{"formula": "cubic Ni₂AuSn", "sg": "Fm3̄m", "xc": "GAM", "incompressibility [GPa]": 130}
{"formula": "Cd2Mg2SeTe3", "sg": "P3m1", "xc": "DFT-r2SCAN", "mean atomic volume [Å³/atom]": 32.7}
{"formula": "ZrZnAg2", "sg": "I-4m2", "xc": "optB88-vdW", "remark": "doubtful: it includes the strain energy of another functional's geometry", "formation energy per atom [eV/atom]": -0.12}
{"formula": "orthorhombic CuS₂Cl", "sg": "C222₁", "xc": "SevenNet-0+D3(BJ) (machine-learned potential)", "mean atomic volume [Å³/atom]": 21.6}
{"formula": "Ti4Mo3Rh", "sg": "Pmmm", "xc": "DFT-HSE06", "computed VBM–CBM gap [eV]": 0.00}
{"formula": "tetragonal Ag₂AuTlTiTe₄", "sg": "P4̄2m", "xc": "HSE12", "computed minimum direct energy gap [eV]": 2.292, "C11 [GPa]": 40.59, "C12 [GPa]": 24.12, "C13 [GPa]": 24.36, "C33 [GPa]": 42.44, "C44 [GPa]": 2.08}
{"formula": "tetragonal NbSbO₅", "sg": "P4/n", "xc": "PET-OMat-S (machine-learned potential)", "frequency of the lowest Γ-point optical mode (negative values denote imaginary frequencies) [1/cm]": 72.10, "average κL at room temperature [W/(m·K)]": 3.922, "lattice contribution to the thermal conductivity normal to the c axis at room temperature [W/(m·K)]": 4.156, "c-axis κ_lat at room temperature [W/(m·K)]": 3.454, "average κL at room temperature (isotopically pure) [W/(m·K)]": 3.927}
{"formula": "monoclinic Ru₂PtCuAl₂", "sg": "C2", "xc": "DFT-HSE06", "remark": "without LO-TO splitting", "highest-frequency Γ mode without LO–TO splitting [1/cm]": 343}
{"formula": "orthorhombic ordered Sr₀.₅Ca₀.₅N₆", "sg": "F222", "xc": "SevenNet-l3i5 (machine-learned potential)", "formation energy per atom [eV/atom]": -0.24}
{"formula": "hexagonal PdNiBi", "sg": "P6̄2m", "xc": "DFT-HSE06", "computed VBM–CBM gap [eV]": 0.00}
{"formula": "tetragonal ordered Ge₀.₅Si₀.₅C", "sg": "P4̄m2", "case": "P = 2 GPa", "xc": "DD-r2SCANH", "computed VBM–CBM gap [eV]": 2.55}
{"formula": "WPd3", "sg": "I4/mmm", "case": "at 5 GPa", "xc": "DFT-r2SCAN", "frequency of the lowest Γ-point optical mode (negative values denote imaginary frequencies) [1/cm]": 126.7}
{"formula": "orthorhombic ordered In₀.₇₅Ga₀.₂₅As₀.₇₅Sb₀.₂₅", "sg": "Pmm2", "xc": "DFT-HSE06", "frequency of the lowest Γ-point optical mode (negative values denote imaginary frequencies) [1/cm]": 44.48}
{"formula": "rhombohedral ordered In₀.₅Ga₀.₅S", "sg": "R3m", "xc": "rev-vdW-DF2", "CBM effective mass [m0]": 0.15}
{"formula": "TaMo3Ni2", "sg": "Fmm2", "xc": "EAM (force field)", "frequency of the lowest Γ-point optical mode (negative values denote imaginary frequencies) [1/cm]": 118.3}
{"formula": "orthorhombic AlCu", "sg": "Cmcm", "xc": "DFT (LDA)", "near-Fermi-level density of states (DOS, window half-width ≈ 0.2 eV) [states/eV per atom]": 0.279, "average vF [10⁵ m/s]": 9.793}